First-principles data

## trigonal ordered Ga0.375Al0.625As [P3m1], biaxial ε∥ = -2.4%, (11-20) plane
DFT (r2SCAN) results
directionally averaged hole effective mass (harmonic mean): 0.271 m0
total energy per atom referenced to zero strain: 13.45 meV per atom
mean in-plane stress σ∥ (positive = tensile): -3.938 GPa

## orthorhombic tridymite (SiO2) [C222_1], biaxial ε∥ = -2.4%, (001) plane
HSE06@PBE results
theoretical band-gap energy: 7.40 eV
experiment: unstrained SiO2 (amorphous, fused silica): band gap = 9.0 eV (298 K)